Calculated properties

compound  symmetry  system  method  remark  result
gas-phase dissociative electron attachment e⁻ + HfH(NMe2)3 → HfH(NMe2)2⁻ + NMe2  -  -  B2GP-PLYP-D3(BJ)//ωB97X-D3(BJ)  not checked against measurements  thermochemical threshold energy at 0 K 4.31 eV
acid hydrolysis of the Si–N bond in SiH₃-NHSiH₃ (a cluster model of H-rich nitride or polysilazane) by H₃O⁺ in aqueous solution  -  plus 3 explicit H2O, etchant conc. 1 M, proceeding associatively  LC-ωPBE-D3(BJ)/SMD//B3LYP-D4  this method missed its lab check; no saddle was found, so a constrained structure stands in for it  Gibbs energy of the first transition state relative to the separated reactants (Si-O forms, 25 °C) 38.0 kJ/mol; Gibbs energy of the second transition state relative to the separated reactants (Si-N breaks and H transfer, 25 °C) 34.3 kJ/mol
hydrogenated amorphous carbon (a-C:H) with 36% H (modelled as C96H54)  -  reaction C=C + HF → C(F)-CH of one molecule with one C=C bond, at one 1.32 Å bond picked as typical, with the attacked C bonded to 3 C, and the double bond's other C to 3 C at angles of 116° and 126° to the bond  PBE0-D3(BJ) on r2SCAN+rVV10 geometries  the glass is a bond-switching model  computed gap of the cell at Γ (before the molecule comes) 3.52 eV; computed gap of the cell at Γ (with the molecule beside it, before it reacts) 3.44 eV; computed gap of the cell at Γ (at the transition state) 2.64 eV; computed gap of the cell at Γ (in the product) 3.43 eV
Ta adatom on Si-terminated TaSi₂(101̄2)  -  -  rev-vdW-DF2  -  net Bader charge on the adsorbate 0.60 e; work function change on adsorption (one adsorbate per 1.53 nm²) -0.37 eV; highest harmonic wavenumber of the adsorbate 158 cm-1
InGaZnO₄ (amorphous, low density, 5.24 g/cm³)  -  O atom (neighbours Ga at 1.87 Å (which has 4 O), Ga at 1.91 Å (5 O), In at 2.14 Å (4 O); 3.65 Å from the defect) at an O vacancy (charge 0; the missing O was bonded to 2 In and 2 Zn; nearest metals In at 2.1 Å, In at 2.1 Å, Zn at 2.5 Å, Zn at 2.6 Å and Ga at 3.7 Å)  HSE06 on r2SCAN geometries  such values missed their lab check; a learned potential made the glass; includes a lasting rearrangement of the glass  quadrupole coupling C_Q of ¹⁷O 4.34 MHz; field-gradient asymmetry η 0.58
In-Ga-Zn oxide (amorphous, 5:1:6 metal atomic ratio)  -  O atom (bonded to 2 In and 2 Zn; 3.18 Å from the defect) at an O vacancy holding one H (charge +1; as H on metal; the missing O was bonded to 1 In, 1 Ga and 2 Zn; nearest metals Zn at 1.9 Å, In at 2.0 Å, Ga at 2.9 Å, Zn at 3.5 Å and Zn at 3.6 Å)  r²SCAN  not checked against measurements; a learned potential made the glass; includes a lasting rearrangement of the glass; without the cell's charged background, about 0.2 eV higher per unit of positive charge; with the core hole its sign may differ  initial-state O 1s binding-energy shift (relative to its element's mean in the defect-free film) -0.04 eV; initial-state O 1s binding-energy shift (relative to the same atom without the defect) 0.01 eV
MoSi2  I4/mmm  C11b structure, under a constant hydrostatic pressure of 4 GPa, in shear on (110) along [1-11], other stresses relaxed, stress and strain counted from the hydrostatic state  GGA-PBEsol  not checked against measurements  ideal shear strength (first peak of the true stress) 31.1 GPa; engineering shear strain at the peak stress 24.5 %
(Li, Hf)-codoped w-GaN with Li on 8.33% and Hf on 16.7% of cation sites  -  relaxed lattice parameters and positions (zero stress), one Ga₃₆Hf₈Li₄N₄₈ SQS, no configurational averaging  DFT-LDA  not checked against measurements  longitudinal sound speed along c at open circuit 6.36 km/s
NO surface species on a CoSi₂(111) slab with silicon termination  -  -  r2SCAN+rVV10//rev-vdW-DF2  the same calculation in rev-vdW-DF2 missed its lab check on binding energies  harmonic free energy of adsorption at 10 Pa (200 °C) -0.44 eV; harmonic free energy of adsorption at 10 Pa (300 °C) -0.18 eV; harmonic free energy of adsorption at 10 Pa (400 °C) 0.08 eV
gas-phase reaction BiMe2(iBu) → BiMe2 + iBu  -  -  PBE0-D3(BJ)  not checked against measurements  bond dissociation enthalpy at 298 K 199.4 kJ/mol; reaction entropy at 298 K and 1 bar 188 J/(mol K)
In-Ga-Zn oxide (amorphous, 1:3:2 metal atomic ratio)  -  O atom (bonded to 1 In and 2 Ga; 3.02 Å from the defect) at interstitial H (charge -1; as H on metal; nearest metals Ga at 1.6 Å, Ga at 2.5 Å, Zn at 2.8 Å, Zn at 2.9 Å and Zn at 3.4 Å)  r²SCAN  not checked against measurements; a learned potential made the glass; usually not the lowest form at this charge; includes a lasting rearrangement of the glass; without the cell's charged background, about 0.2 eV higher per unit of positive charge; with the core hole its sign may differ  initial-state O 1s binding-energy shift (relative to its element's mean in the defect-free film) -0.05 eV; initial-state O 1s binding-energy shift (relative to the same atom without the defect) -0.24 eV
hexagonal GaN  -  Sr incorporated on the Ga sublattice (Sr(Ga)), μ_tot(q = 0) = 1 μB, μ_tot(q = -1) = 0 μB  HISS  such values missed their lab check  emission width at 0 K (electron capture at charge 0) 0.42 eV
amorphous MoO3 with 4.1 OH per nm² (a model of molybdenum's native oxide)  -  reaction MoCl5 → MoCl4* + Cl* at a full inhibitor layer of aniline (bound by aniline + OH* → C6H6N* + H2O; 2.7 per nm²), less one molecule per cell,, 1.46 nm² cell  HSE06-D3(BJ)//r2SCAN+rVV10  not checked against measurements; one patch of a glass that a learned potential made  reaction energy (from the separated reactants to the adsorbed products) -2.06 eV
ScAl₇N₈  Cm  C incorporated on the N sublattice (C(N)), ordered alloy, Wyckoff 4b, NN: 3 Al + 1 Sc, d_avg = 1.91 Å  HSE  -  distance from the C atom to its nearest neighbour, Al (charge 0) 1.94 Å; displacement of the C atom from the lattice site (charge 0) 0.09 Å
the reaction CHC(CF3)O* → CHC(CF2)O* + F* on Cu(111)  -  -  rev-vdW-DF2  -  C-F distance in the transition state (breaking bond) 2.05 Å; magnitude of the transition state's imaginary frequency (rigid slab) 257 cm-1; net Bader charge on the adsorbate in the transition state -1.26 e; zero-point correction to the forward barrier -0.07 eV
a-SiO₂ with an OH site density of 4.1 sites/nm²  -  bis(ethylcyclopentadienyl)ruthenium adsorbed on a full inhibitor layer of benzotriazole (bound by benzotriazole + OH* → C6H4N3* + H2O; 2.1 per nm²), less one molecule per cell,, surface cell area 1.45 nm², p = 10 Pa  transition-state theory on HSE06-D3(BJ)//r2SCAN+rVV10  not checked against measurements; a better pose may have been missed; one patch of a glass that a learned potential made; the reference layer relaxed to a lower form; the slab has a lower form; with estimated vibrations  log10 of the equilibrium fractional coverage by the intact molecule, ignoring reactions (250 °C) -6.2